compound, symmetry, case, theory, remark, result
(311) fluorite-type LaH2 surface, #225, 10.1 Å thick layer, PBEsol, -, surface energy per unit area 1.35 J/m²
FeCo, -, "film, in (110) orientation,, around 8 angstroms thick, outermost iron swapped out for aluminum", r2SCAN, -, E_vac − EF 4.68 eV
InAgCs2BrCl5, #107, -, PBEsol, doubtful, directional harmonic mean hole mass ⟨1/mh*⟩⁻¹ 0.548 mₑ
MoWSSe3, #156, "neutral W on the Mo site (W_Mo), 24-atom supercell, elemental reference states", PBE+D3(BJ), -, E_form 0.25 eV
ZnSnBi2, R3m, "neutral Sn vacancy, 28-atom cell", WC, -, "near-Fermi-level density of states (DOS, window half-width ≈ 0.4 eV) 0.372 states/eV per atom"
(110) rock salt SrS surface, -, 12.7 Å thick layer, r2SCAN, -, E_vac − E_VBM 4.28 eV
NiCoO3, #148, "neutral interstitial Li (Li_i), 40-atom supercell, elemental reference states", PBEsol, -, E_form -1.73 eV
Ca4SeO3, #221, -, PBEsol, -, K0 82 GPa
CdAuLi2, #225, "neutral vacant Cd site (Va_Cd), 32 atoms per supercell", r2SCAN, -, mean radial displacement of the defect's first coordination shell (positive outward) -0.211 angstrom; maximum atomic displacement in the host lattice 0.211 angstrom
ζ′-SnAu5, -, "Cd substitutional on Sn (Cd_Sn), 1 out of 4", r2SCAN, doubtful: it includes the strain energy of another functional's geometry, substitution energy E_sub -0.30 eV
B2NAs, #8, -, PBEsol, -, density ρ 4.846 g/cc; mean nearest-neighbour distance 1.699 angstrom; lattice constant a 15.52 angstrom; unit cell dimension b 2.969 angstrom; unit-cell edge length c 4.934 angstrom; β (conventional cell) 90.14 °
ZnPS3, #12, "2D sheet, 1 layer thick", HSE06@PBE, -, E_vac − E_VBM 6.72 eV